First-principles data

Formula, Case, Theory, Remark, Result
"dried amorphous SiO2, with strained, exposed Si and 1.4 free OH per nm²", "C atom (bonded to 3 C) of intact adsorbed benzaldehyde, coverage 0.69 per nm²", HSE06 ΔSCF on r2SCAN+rVV10 geometries, "not checked against measurements; one small patch, and a learned potential made the glass; the surface is metastable, as it has a lower form; at best metastable, as a reacted form is lower", core-level C 1s binding-energy shift (relative to C bonded to 3 C in gaseous benzaldehyde) 0.85 eV
hydroxylated monoclinic HfO2 (-111) facet with 2.3 terminal OH and 2.3 μ-OH groups per nm², "C atom (bonded to O and 2 C, and to O of the surface) of intact adsorbed acetone, 0.76 nm⁻² coverage", r2SCAN ΔSCF on r2SCAN+rVV10 geometries, not checked against measurements; a bond of the surface opens, core-level C 1s binding-energy shift (relative to C bonded to O and 2 C in gaseous acetone) -0.52 eV; initial-state part of the C 1s shift (relative to C bonded to O and 2 C in gaseous acetone) 1.26 eV; final-state (screening) part of the C 1s shift (relative to C bonded to O and 2 C in gaseous acetone) -1.78 eV
"O-covered Ir(111) (0.25 ML, fcc sites, 2×2)", "C atom (bonded to H, C and 2 Co, and to Ir of the surface) of intact adsorbed dicobalt hexacarbonyl tert-butylacetylene, 0.98 nm⁻² coverage", r2SCAN ΔSCF on r2SCAN+rVV10 geometries, "not checked against measurements; at best metastable, as a reacted form is lower", "core-level C 1s binding-energy shift (relative to C bonded to H, C and 2 Co in gaseous CCTBA, after adding the adsorbate-free surface's work function) -0.12 eV; initial-state part of the C 1s shift (relative to C bonded to H, C and 2 Co in gaseous CCTBA, after adding the adsorbate-free surface's work function) 1.93 eV; final-state (screening) part of the C 1s shift (relative to C bonded to H, C and 2 Co in gaseous CCTBA, after adding the adsorbate-free surface's work function) -2.05 eV"
NH2/NH-terminated β-Si3N4(0001) with 6.0 NH2 nm⁻² and 6.0 NH nm⁻², "C atom (in C3H9AlNO; bonded to H, O and 2 C) of the adsorbed product of the step N-AlMe(OiPr)* + NH3 → N-Al(NH2)(OiPr)* + CH4 (earlier: AlMe2(OiPr) monomer binds at N-H and loses Me as CH4), 0.67 nm⁻² coverage", HSE06 ΔSCF on r2SCAN+rVV10 geometries, not checked against measurements; the product may have lower forms, "C 1s XPS chemical shift vs. C bonded to H, O and 2 C in gaseous dimethylaluminium isopropoxide -1.53 eV"
"O-covered Mo(110) (0.50 ML, threefold sites, 2×1)", "C atom (in C5MoO5; bonded to O and Mo, and to 3 Mo of the surface) of reacted Mo(CO)6 (split into C5MoO5 (on Mo and O) and CO (on Mo)), 0.89 nm⁻² coverage", PBEsol ΔSCF on r2SCAN+rVV10 geometries, not checked against measurements; other products may be lower, "chemical shift ΔE_b of the C 1s photoelectron line after adding the work function of the surface without adsorbates, taking C attached to O and Mo in gas-phase Mo hexacarbonyl as zero -3.27 eV"
"Ru(0001), with a quarter layer of O in hcp hollows (2×2)", "C atom (in C9H9O3Ru; bonded to 2 H and C, and to Ru of the surface) of the adsorbed product of the step Ru(dmbd)(CO)3 → C9H9O3Ru* + H* (Ru(dmbd)(CO)3 dissociates at a C-H bond of one of the diene's methyls; dmbd = 2,3-dimethylbutadiene), coverage 0.99 per nm²", r2SCAN ΔSCF on r2SCAN+rVV10 geometries, not checked against measurements; the product may have lower forms, "core-level C 1s binding-energy shift (relative to C bonded to 2 H, C and Ru in gaseous Ru(dmbd)(CO)3, after adding the adsorbate-free surface's work function) -1.53 eV; initial-state part of the C 1s shift (relative to C bonded to 2 H, C and Ru in gaseous Ru(dmbd)(CO)3, after adding the adsorbate-free surface's work function) 0.72 eV; final-state (screening) part of the C 1s shift (relative to C bonded to 2 H, C and Ru in gaseous Ru(dmbd)(CO)3, after adding the adsorbate-free surface's work function) -2.25 eV"
"hydroxylated wurtzite ZnO(0001), with 5.6 bridging OH per nm²", "C atom (in C3H9Si; bonded to 3 H and Si; one of 3 alike) of the adsorbed product of the step O-H* + SiMe3(NMe2) → O-SiMe3* + HNMe2, coverage 0.92 per nm²", HSE06 ΔSCF on r2SCAN+rVV10 geometries, not checked against measurements; the slab has an unscreened polarization field; the product may have lower forms, XPS chemical shift of C 1s with respect to C bonded to 3 H and one Si in gaseous (dimethylamino)trimethylsilane -1.80 eV
amorphous Al2O3 with 7.2 OH groups/nm², "C atom (bonded to 3 H and C; one of 3 alike) of intact adsorbed tBuOH, 0.90 nm⁻² coverage", r2SCAN ΔSCF on r2SCAN+rVV10 geometries, "not checked against measurements; one small patch, and a learned potential made the glass; the surface is metastable, as it has a lower form", core-level C 1s binding-energy shift (relative to C bonded to 3 H and C in gaseous tBuOH) 0.36 eV; initial-state part of the C 1s shift (relative to C bonded to 3 H and C in gaseous tBuOH) 1.23 eV; final-state (screening) part of the C 1s shift (relative to C bonded to 3 H and C in gaseous tBuOH) -0.87 eV
clean Si(100)-p(2×2) surface with asymmetric dimers, "C atom (in C2H6Al; bonded to 3 H and Al; one of 2 alike) of reacted AlMe3 (split into C2H6Al (on Si) and CH3 (on Si)), 0.85 nm⁻² coverage", PBEsol ΔSCF on r2SCAN+rVV10 geometries, not checked against measurements; other products may be lower, chemical shift of the carbon 1s binding energy relative to carbon bound to 3 H and Al in vapour-phase trimethylaluminium -1.39 eV
clean RuAl(110) slab, "C atom (bonded to 3 H and In, and to Ru of the surface; one of 2 alike) of intact adsorbed InMe3, 1.00 nm⁻² coverage", r2SCAN ΔSCF on r2SCAN+rVV10 geometries, "not checked against measurements; at best metastable, as a reacted form is lower", "C 1s core-electron binding energy shift (ΔCEBE) from C attached to 3 H and one In in gaseous Me3In, with the substrate's pre-adsorption work function φ added -1.31 eV; initial-state part of the C 1s shift (relative to C bonded to 3 H and In in gaseous InMe3, after adding the adsorbate-free surface's work function) 1.35 eV; final-state (screening) part of the C 1s shift (relative to C bonded to 3 H and In in gaseous InMe3, after adding the adsorbate-free surface's work function) -2.66 eV"
clean amorphous InGaZnO4 surface, "C atom (bonded to 3 H and C) of intact adsorbed acetic acid, 0.86 nm⁻² coverage", r2SCAN ΔSCF on r2SCAN+rVV10 geometries, "not checked against measurements; one small patch, and a learned potential made the glass; at best metastable, as a reacted form is lower", "C 1s CLS vs. the C site with 3 H and one C as bonded neighbors in gas-phase AcOH -0.46 eV; C 1s chemical shift in the initial-state approximation, referenced to carbon bonded to 3 H and one C in the free AcOH molecule 0.65 eV; core-hole screening contribution to the C 1s binding energy shift with respect to C bound to 3 H and another C in gaseous AcOH -1.11 eV"
clean TiN(100) slab, "C atom (bonded to 2 H and 2 C; 2.9 Å above the adsorbate-free surface's top heavy atom) of intact adsorbed butanal, 0.86 nm⁻² coverage", RPBE ΔSCF on r2SCAN+rVV10 geometries, not checked against measurements; the hole is probably overscreened in this small cell, "core-level C 1s binding-energy shift (relative to C bonded to 2 H and 2 C in gaseous butanal, 1.52 and 1.52 Å from its heavy neighbours, after adding the adsorbate-free surface's work function) -2.68 eV"
adsorbate-free Rh (111) facet, "C atom (in CH3In; bonded to 3 H and In) of reacted InMe3 (split into CH3In (on Rh) and 2 × CH3 (on Rh)), 1.01 nm⁻² coverage", RPBE ΔSCF on r2SCAN+rVV10 geometries, "not checked against measurements; other products may be lower; a charge-transfer final state, so the main line may lie higher", "C 1s core-electron binding energy shift (ΔCEBE) from C attached to 3 H and one In in gaseous Me3In, with the substrate's pre-adsorption work function φ added -0.58 eV"